* AgCa₂Sn₄Zn₃ (No. 21), Ge on the Sn site (site 2 of 3), 1 out of 12: r2SCAN substitution energy 0.05 eV
* CrLaO₈P₂ (No. 147), Ge on the P site, 1 out of 6: r2SCAN substitution energy 4.76 eV
* hexagonal GST-147 (No. 164), Pd on the Sb site (site 2 of 2), 1 out of 16: LDA (remark: doubtful: it includes the strain energy of another functional's geometry) substitution energy 0.21 eV
* Rh₃S₈ (No. 148), P on the S site (4-fold site), 1 out of 24: PET-MAD-S 1.6 (machine-learned potential) substitution energy -1.01 eV
* phi-AgIn2 (I4/mcm), Na substituting for In, 1 in 16: HSE06 (remark: doubtful: it includes the strain energy of another functional's geometry) substitution energy -0.20 eV
* As₂Au₃La (No. 2), Zr on the La site, 1 out of 4: BEEF-vdW (remark: doubtful: it includes the strain energy of another functional's geometry) substitution energy 2.41 eV
* B₃Ga₂P₅ (No. 44), Sn on the P site (next to 1 B), 1 out of 15: r2SCAN substitution energy 2.80 eV
* PSbSnZn (No. 24), O on the P site, 1 out of 8: r2SCAN substitution energy -0.45 eV